gas-phase dissociative electron attachment e⁻ + SiCpMe → SiCp⁻ (rearranged) + CH3 by CCSD(T)//ωB97X-D3(BJ) (remark: not checked against measurements; a ground state's spin is unsure) → thermochemical onset at 0 K 2.19 eV
amorphous InGaZnO4 (cooled at 3 K/ps), O atom (bonded to 1 Ga and 3 Zn; 2.73 Å from the defect) at interstitial H (charge -1; as H on metal; nearest metals Ga at 1.7 Å, Zn at 1.8 Å, Ga at 2.5 Å, In at 2.9 Å and In at 3.2 Å) by r²SCAN (remark: not checked against measurements; a learned potential made the glass; usually not the lowest form at this charge; without the cell's charged background, about 0.2 eV higher per unit of positive charge; with the core hole its sign may differ) → initial-state O 1s core-level binding energy shift relative to the O average in the defect-free film -0.32 eV, initial-state O 1s core-level binding energy shift relative to the same atom in the defect-free structure -0.04 eV
gaseous BMe(AsH3), name: (arsine)(methyl)boron by binary-encounter-Bethe (BEB) theory on Hartree-Fock orbitals with an ωB97M-V threshold (remark: not checked against measurements; a ground state's spin is unsure) → electron collisional ionisation rate coefficient in a Maxwellian plasma with kT_e = 2 eV 7.3e-16 m³/s, electron collisional ionisation rate coefficient in a Maxwellian plasma with kT_e = 3 eV 4.2e-15 m³/s, electron collisional ionisation rate coefficient in a Maxwellian plasma with kT_e = 5 eV 2.1e-14 m³/s, electron collisional ionisation rate coefficient in a Maxwellian plasma with kT_e = 10 eV 9.1e-14 m³/s
gas-phase ion-pair formation e⁻ + SiMe3(NHSiMe3) → SiMe3⁺ + NHSiMe3⁻ + e⁻ by r2SCAN-D4//ωB97X-D3(BJ) (remark: not checked against measurements) → thermochemical onset at 0 K 9.27 eV